Task: estimate the r2SCAN+rVV10 on rescaled r2SCAN geometries result for a P interstitial defect (P_i) in orthorhombic TiSi2 (#70) (P takes a site of Si and pushes that atom out, under 1 bar each of PH3 and H2, if no compound forms) (remark: not checked against measurements; the lowest interstitial has a host atom off its site, which may take a high barrier to reach; in the undisturbed crystal it would dissolve less, bind to vacancies more strongly and perhaps move faster).
Answer: log10 of the solubility in P atoms per host atom (100 °C) -22.8, log10 of the solubility in P atoms per host atom (400 °C) -11.9 and log10 of the solubility in P atoms per host atom (800 °C) -6.8